Simulation summary

* ZrSiO4 [I41/amd], vacancy of O, net spin 0 μB at charge 0 and 1 μB at charge -1: HISS (remark: this method missed its lab check) transition level above valence band (0/-1) 6.51 eV, transition level below conduction band (0/-1) 0.91 eV
* m-HfO₂, Lu–vacancy defect pair (LuHf–VO), at the O site with 3 Hf neighbors (average distance 2.08 Å), spin moment 0 μB in the -1 charge state and 1 μB in the -2 charge state: r²SCAN (remark: the pair isn't bound at some charges; one charge would lose its carrier to a band; this method missed its lab check) transition level above valence band (-1/-2) 4.74 eV, transition level below conduction band (-1/-2) -0.15 eV
* beta-Ga₂O₃ [C2/m, No. 12], substitutional vanadium on the Ga site, on Ga bonded to 4 O at 1.84 Å on average, magnetization 0 μB per cell at charge +2 and 1 μB per cell at charge +1, not the lowest-energy form at charge +1: HSE06 transition level above valence band (+2/+1) 1.93 eV, transition level below conduction band (+2/+1) 2.28 eV
* 4H-SiC, complex of substitutional vanadium on the Si site and the C vacancy, in the hh configuration (C on h, Si on h), M = 0 μB (q = -1) and 1 μB (q = -2), metastable structure at q = -2: DD-r2SCAN transition level above valence band (-1/-2) 2.83 eV, transition level below conduction band (-1/-2) 0.67 eV
* Y substitution at Mo paired with a neighbouring H adatom, free-standing 2D 2H-MoS₂: HSE06 (remark: the same atoms are lower as another defect; a charge is only barely stable; such values missed their lab check) transition level above valence band (+1/0) 0.13 eV, transition level below conduction band (+1/0) 2.09 eV, transition level relative to the vacuum level (+1/0) -6.25 eV
* Mg3CdTe4 [P-43m], Bi on Mg's site, an ordered alloy: G0W0 from r2SCAN + r2SCAN+rVV10 relaxation energies (remark: spin-orbit coupling matters here, and is left out; the host's gap may be too narrow; not converged with the cell's size; not checked against measurements) transition level above valence band (+1/0) 2.22 eV, transition level above valence band (0/-1) 2.64 eV
* rutile SnO₂, substitutional Cd on the Sn site (CdSn), minimum-energy configuration at every charge state: DD-r2SCAN (remark: not checked against measurements) transition level above valence band (-1/-2) 1.87 eV, pressure coefficient of the transition level's height above the valence band (-1/-2) 28 meV/GPa, pressure coefficient of the transition level's depth below the conduction band (-1/-2) 26 meV/GPa
* ZrHfO₄ [Pc, No. 7], substitutional Sb on the Hf site (SbHf), net spin moment: 1 μB for charge 0, 0 μB for charge -1: HISS (remark: one charge is never the lowest (negative U); this method missed its lab check) transition level above valence band (0/-1) 3.51 eV, transition level below conduction band (0/-1) 2.98 eV
* rutile GeO₂, substitutional Ga on the Ge site (GaGe), net spin moment: 1 μB for charge 0, 0 μB for charge -1: DD-r2SCAN transition level above valence band (0/-1) 0.92 eV, transition level below conduction band (0/-1) 4.08 eV
* monoclinic ZrO2 [P21/c], Cl on O's site next to Y on Zr's site, in its lowest form at each charge: DD-r2SCAN (remark: not checked against measurements) transition level above valence band (0/-1) 5.41 eV, pressure coefficient of the transition level's height above the valence band (0/-1) 23 meV/GPa, pressure coefficient of the transition level's depth below the conduction band (0/-1) -21 meV/GPa
* rhombohedral AlLaO₃ [R3̄c, No. 167], substitutional Co on the Al site (CoAl): HSE06 (remark: less sure for a partly filled d or f shell; r2SCAN misplaces the host's 4f levels; the host's gap may be too narrow; this method missed its lab check) transition level above valence band (+1/0) 0.97 eV, transition level below conduction band (+1/0) 4.51 eV, transition level above valence band (0/-1) 2.59 eV, transition level below conduction band (0/-1) 2.89 eV, transition level above valence band (-1/-2) 5.17 eV, transition level below conduction band (-1/-2) 0.31 eV
* wurtzite GaN [P63mc], As on N's site next to F on N's site, net spin 0 μB at charge +2 and 1 μB at charge +1, in a metastable form at charge +2: HISS (remark: one charge is never the lowest (negative U); this method missed its lab check) transition level above valence band (+2/+1) 2.91 eV, transition level below conduction band (+2/+1) 1.15 eV
* AlGa₃P₄ [P4̄3m, No. 215], interstitial N (Nᵢ), alloy with an ordered atomic arrangement: r2SCAN with HSE06 band edges (remark: a lower state may be missing) transition level above valence band (+1/0) 0.31 eV, transition level below conduction band (+1/0) 1.97 eV, transition level above valence band (0/-1) 1.27 eV, transition level below conduction band (0/-1) 1.01 eV
* BN [F-43m], Mg on B's site, in its lowest form at each charge: DD-r2SCAN (remark: not checked against measurements) transition level above valence band (+1/0) 0.29 eV, pressure coefficient of the transition level's height above the valence band (+1/0) 0 meV/GPa, pressure coefficient of the transition level's depth below the conduction band (+1/0) 4 meV/GPa